{"compound": "RhSi", "space_group": "Pnma", "system": "dissolved Ca, rich limits set by the pure elements or spontaneous vacancies, ignoring other compounds", "method": "PBEsol on r2SCAN geometries", "remark": "the same calculation in r2SCAN missed its lab check; this route is in doubt", "Rh-rich equilibrium activation enthalpy of diffusion via V_Si, with its most stable site as the zero of energy [eV]": 2.27, "activation energy for Si-vacancy-mediated diffusion at equilibrium under Si-rich conditions, referenced to the most stable site [eV]": 5.22}
{"compound": "tetragonal moly disilicide", "space_group": "I4/mmm", "system": "La in solid solution, element-rich limits at μ_i = μ_i(pure element) or where a vacancy formation energy reaches zero, other compounds neglected", "method": "PBEsol on r2SCAN geometries", "remark": "the same calculation in r2SCAN missed its lab check; may not be converged with the cell's size; this route is in doubt", "Mo-rich equilibrium activation enthalpy of diffusion via V_Si, with its most stable site as the zero of energy [eV]": 1.27, "activation energy for Si-vacancy-mediated diffusion at equilibrium under Si-rich conditions, referenced to the most stable site [eV]": 2.17}
{"compound": "TiSi", "space_group": "Pnma", "system": "dissolved Ir, rich limits set by the pure elements or spontaneous vacancies, ignoring other compounds", "method": "RPBE on r2SCAN geometries", "remark": "the same calculation in r2SCAN missed its lab check; this route is in doubt", "Ti-rich equilibrium activation enthalpy of diffusion via V_Si, with its most stable site as the zero of energy [eV]": 3.45, "activation energy for Si-vacancy-mediated diffusion at equilibrium under Si-rich conditions, referenced to the most stable site [eV]": 5.40}
{"compound": "hexagonal tantalum disilicide", "space_group": "P6222", "system": "K in solid solution, element-rich limits at μ_i = μ_i(pure element) or where a vacancy formation energy reaches zero, other compounds neglected", "method": "r²SCAN", "remark": "this method missed its lab check", "Ta-rich equilibrium activation enthalpy of diffusion via V_Si, with its most stable site as the zero of energy [eV]": 1.76, "activation energy for Si-vacancy-mediated diffusion at equilibrium under Si-rich conditions, referenced to the most stable site [eV]": 3.38}